Pd3Te8 in R-3, No. 148 by r2SCAN -> crystal density 7.89 g/cm^3, ΔE vs. competing phases 42 meV per atom, cohesive energy 3.00 eV atom⁻¹, density of states at the Fermi energy 0.48 per eV per atom
V2BC in Cmcm by PBEsol -> crystal density 5.79 g/cm^3, ΔE vs. competing phases 43 meV per atom, density of states at the Fermi energy 0.51 per eV per atom
BaB2S4 in Cc, No. 9 by r2SCAN -> crystal density 3.15 g/cm^3, ΔE vs. competing phases -36 meV per atom, cohesive energy 4.90 eV atom⁻¹
CaLa2N in R-3m, No. 166, no spin by r2SCAN -> crystal density 4.56 g/cm^3, cohesive energy 4.41 eV atom⁻¹, density of states at the Fermi energy 1.125 per eV per atom
TiFeSb in F-43m by vdW-DF-cx -> crystal density 7.34 g/cm^3, ΔE vs. competing phases 72 meV per atom, density of states at the Fermi energy 1.13 per eV per atom
yttrium digermanate in P2_1/m, No. 11 by r2SCAN -> crystal density 4.79 g/cm^3, ΔE vs. competing phases 43 meV per atom, cohesive energy 6.07 eV atom⁻¹
Ca4LaTe5 in I4/mmm by PBEsol -> crystal density 4.95 g/cm^3, ΔE vs. competing phases 16 meV per atom, density of states at the Fermi energy 0.20 per eV per atom
ZrMn4Ga4Al4 in I4/mmm, No. 139 by r2SCAN -> crystal density 5.95 g/cm^3, ΔE vs. competing phases 60 meV per atom, cohesive energy 3.72 eV atom⁻¹, density of states at the Fermi energy 0.56 per eV per atom
Sr3Ga2P4 in C2/c, No. 15 by r2SCAN+U -> crystal density 3.89 g/cm^3, ΔE vs. competing phases -13 meV per atom; vs experiment: density = 3.931 g/cm³ (monoclinic, single crystal, 200 K, X-ray density)
wolframite-type manganese(II) molybdate by r2SCAN+U+rVV10 -> crystal density 5.26 g/cm^3, ΔE vs. competing phases -83 meV per atom; vs experiment: MnMoO4 (C2/m): density = 4.05 g/cm³
barium manganese tantalate in P-3m1, No. 164 by r2SCAN+U -> crystal density 7.66 g/cm^3, ΔE vs. competing phases -69 meV per atom; vs experiment: density = 7.709 g/cm³ (hexagonal perovskite, ceramic, X-ray density)
Mg2HgSe3 in Cc, No. 9 by r2SCAN+rVV10 -> crystal density 4.99 g/cm^3, ΔE vs. competing phases 33 meV per atom, cohesive energy 3.11 eV atom⁻¹
lithium indium double tungstate in C2/c, No. 15 by r2SCAN -> crystal density 7.41 g/cm^3, ΔE vs. competing phases -37 meV per atom, cohesive energy 5.84 eV atom⁻¹; vs experiment: density = 7.42 g/cm³ (X-ray density, X-ray diffraction)
lithium metagallate in Pna2_1, No. 33 by r2SCAN+rVV10 -> crystal density 4.25 g/cm^3, ΔE vs. competing phases -75 meV per atom, cohesive energy 4.84 eV atom⁻¹; vs experiment: density = 4.19 g/cm³ (orthorhombic, class 2mm)
NiAl2 in Fm-3m, No. 225 by r2SCAN -> crystal density 4.17 g/cm^3, ΔE vs. competing phases 89 meV per atom, cohesive energy 4.39 eV atom⁻¹, density of states at the Fermi energy 0.42 per eV per atom
Al6IrO12 in R-3, No. 148 by r2SCAN -> crystal density 5.29 g/cm^3, ΔE vs. competing phases 153 meV per atom, cohesive energy 5.92 eV atom⁻¹
CdInSbTe in R3m, No. 160 by r2SCAN -> crystal density 5.61 g/cm^3, ΔE vs. competing phases 18 meV per atom, cohesive energy 2.46 eV atom⁻¹
Y2CH in P3m1 by r2SCAN -> crystal density 4.57 g/cm^3, ΔE vs. competing phases 30 meV per atom, density of states at the Fermi energy 0.38 per eV per atom
PbZrO4 in I41/a by r2SCAN -> crystal density 8.24 g/cm^3, ΔE vs. competing phases 47 meV per atom, cohesive energy 5.62 eV atom⁻¹
HgCdPCl in Pna2_1, No. 33 by r2SCAN+rVV10 -> crystal density 5.45 g/cm^3, ΔE vs. competing phases 80 meV per atom, cohesive energy 2.26 eV atom⁻¹
EuGe2-type calcium disilicide by rev-vdW-DF2 -> crystal density 2.52 g/cm^3, ΔE vs. competing phases 17 meV per atom, density of states at the Fermi energy 0.17 per eV per atom; vs experiment: CaSi2 (R-3m): density = 2.5 g/cm³ (298 K)
Y2Ag3 in I4/mmm, No. 139 by r2SCAN -> crystal density 7.46 g/cm^3, ΔE vs. competing phases 18 meV per atom, density of states at the Fermi energy 0.63 per eV per atom
ZrZn in Pm-3m by r2SCAN -> crystal density 7.09 g/cm^3, ΔE vs. competing phases -29 meV per atom, cohesive energy 3.90 eV atom⁻¹, density of states at the Fermi energy 0.16 per eV per atom
bismuth orthotantalate in Pnna, No. 52 by r2SCAN -> crystal density 9.06 g/cm^3, ΔE vs. competing phases -32 meV per atom, cohesive energy 6.03 eV atom⁻¹; vs experiment: BiTaO4 (phase not stated): density = 9.149 g/cm³ (from XRD lattice parameters)
Sr2MnMoO6 in P21/c by r2SCAN+U -> crystal density 5.46 g/cm^3, ΔE vs. competing phases -14 meV per atom; vs experiment: Sr2MnMoO6 ((NH4)3FeF6 type, Fm-3m): density = 5.516 g/cm³ (X-ray density)
La2SbO in P4/nmm, No. 129 by r2SCAN -> crystal density 6.64 g/cm^3, ΔE vs. competing phases 18 meV per atom, cohesive energy 5.65 eV atom⁻¹, density of states at the Fermi energy 0.53 per eV per atom
Zr3Cu4Ga4 in Immm, No. 71 by r2SCAN -> crystal density 7.72 g/cm^3, ΔE vs. competing phases -10 meV per atom, cohesive energy 4.48 eV atom⁻¹, density of states at the Fermi energy 0.31 per eV per atom
LuTa3O9 in P21/m by r2SCAN -> crystal density 9.07 g/cm^3, ΔE vs. competing phases 5 meV per atom, cohesive energy 7.42 eV atom⁻¹
KCaAg2Te4 in I4mm, No. 107 by r2SCAN+rVV10 -> crystal density 5.86 g/cm^3, ΔE vs. competing phases 18 meV per atom, cohesive energy 3.21 eV atom⁻¹, density of states at the Fermi energy 0.24 per eV per atom
SrY2S4 in Pnma, No. 62 by r2SCAN -> crystal density 3.79 g/cm^3, ΔE vs. competing phases -38 meV per atom, cohesive energy 5.58 eV atom⁻¹; vs experiment: density = 3.82 g/cm³ (orthorhombic, X-ray density)
lithium metatitanate in C2/m, No. 12 by r2SCAN -> crystal density 3.46 g/cm^3, ΔE vs. competing phases -56 meV per atom, cohesive energy 5.60 eV atom⁻¹; vs experiment: Li2TiO3 (C2/c): density = 3.46 g/cm³
LiNiNbO4 in P4_122, No. 91 by r2SCAN+U -> crystal density 4.78 g/cm^3, ΔE vs. competing phases 44 meV per atom